Simulation summary

With r2SCAN, we obtain for intermetallic LiMn4Pt3 (space group Pmmm) a net magnetic moment μ of 0.0 Bohr magnetons per atom.
With r2SCAN+rVV10, we obtain for In2Ge2Te5 (space group P312) a net magnetic moment μ of 0.0 Bohr magnetons per atom.
Calculations on manganese chromium tungsten oxide (Mn2CrWO6) (space group P1) with r2SCAN+U (remark: the magnetic order is undecided) yield a net magnetic moment μ of 0.6 Bohr magnetons per atom.
With r2SCAN, we obtain for ε-NbN (space group P6_3/mmc) a net magnetic moment μ of 0.0 Bohr magnetons per atom.
Calculations on mercury telluride (HgTe) (space group P-3m1) with r2SCAN+rVV10 yield a net magnetic moment μ of 0.0 Bohr magnetons per atom.
With r2SCAN+U, we obtain for Co2O5P (space group C2/c) a net magnetic moment μ of 0.0 Bohr magnetons per atom.
Calculations on intermetallic CoZnGa (space group Pmmm) with r2SCAN yield a net magnetic moment μ of 0.0 Bohr magnetons per atom.
Calculations on aluminum vanadium oxide (Al2VO4) (space group I-42d) with HSE06 yield a net magnetic moment μ of 0.0 Bohr magnetons per atom.